Q: What does DFT-HSE06 give for Cu2CoSnS4 (space group I-42m) (at the r2SCAN geometry)?
A: The theoretical minimum direct band gap is 1.57 eV.

Task: estimate the G₀W₀@HSE06 result for spinel CdCr2S4 (at the r2SCAN geometry).
Answer: theoretical minimum direct band gap 2.61 eV